Computed values

[HSE06] InGa2Sb3 (space group Cc), interstitial H (remark: further charges may be stable): E(1+/1−) - E_VBM = 0.58 eV, E_CBM - E(1+/1−) = 0.06 eV